Compound & Case & Functional & Remark & Result \\
\hline
gaseous CF3COOH & name: trifluoroacetic acid & ωB97X-D3(BJ) & - & zero-point energy 1.074 eV; lowest harmonic frequency 26 cm⁻¹; highest harmonic frequency ω$_{max}$ 3791 cm⁻¹ \\
gaseous SiEtF2⁻ & singlet, anion of: ethyldifluorosilicon & ωB97X-D3(BJ) & - & zero-point energy 1.894 eV \\
gaseous La(OMe)⁺ & doublet, cation of: methoxolanthanum & ωB97X-D3(BJ) & - & zero-point energy 1.123 eV; lowest harmonic frequency 141 cm⁻¹; highest harmonic frequency ω$_{max}$ 3148 cm⁻¹ \\
gaseous Bi(SH)3⁺ & doublet, cation of: tris(sulfanyl)bismuth & ωB97X-D3(BJ) & - & zero-point energy 0.787 eV; lowest harmonic frequency 86 cm⁻¹; highest harmonic frequency ω$_{max}$ 2736 cm⁻¹ \\
gaseous SiF2(NHMe) & name: difluoro(methylamido)silicon & ωB97X-D3(BJ) & - & zero-point energy 1.651 eV \\
gaseous Ga(allyl)2⁺ & singlet, cation of: bis(allyl)gallium & ωB97X-D3(BJ) & - & zero-point energy 3.834 eV \\
gaseous GaMe2(NHMe) & name: dimethyl(methylamido)gallium & ωB97X-D3(BJ) & - & zero-point energy 3.431 eV \\
gaseous Ru(acac)2(CO)2⁺ & doublet, cation of: bis(acetylacetonato)dicarbonylruthenium & ωB97X-D3(BJ) & - & zero-point energy 6.695 eV \\
gaseous SiClBr⁺ & doublet, cation of: bromochlorosilylene & ωB97X-D3(BJ) & - & zero-point energy 0.081 eV \\
gaseous c-C4H2F6⁻ & doublet, much stretched, anion of: 1,1,2,2,3,3-hexafluorocyclobutane & ωB97X-D3(BJ) & the ion is at best metastable & zero-point energy 1.615 eV \\
gaseous EtCOMe & name: 2-butanone & ωB97X-D3(BJ) & - & zero-point energy 3.078 eV \\
gaseous SnMe2Cl2⁻ & doublet, anion of: dichlorodimethyltin & ωB97X-D3(BJ) & - & zero-point energy 1.990 eV \\
gaseous SnMe3(OSiH3)⁻ & doublet, anion of: trimethyl(siloxo)tin & ωB97X-D3(BJ) & the ion is at best metastable & zero-point energy 3.648 eV \\
gaseous MgCl(NCO)⁺ & doublet, cation of: chloro(isocyanato)magnesium & ωB97X-D3(BJ) & - & zero-point energy 0.353 eV; lowest harmonic frequency 34 cm⁻¹; highest harmonic frequency ω$_{max}$ 1938 cm⁻¹ \\
gaseous Se(SH)⁻ & singlet, anion of: (sulfanyl)selenium & ωB97X-D3(BJ) & - & zero-point energy 0.241 eV \\
gaseous Pt(MeCp)Me & name: methyl(methylcyclopentadienyl)platinum & ωB97X-D3(BJ) & a ground state's spin is unsure & zero-point energy 4.014 eV \\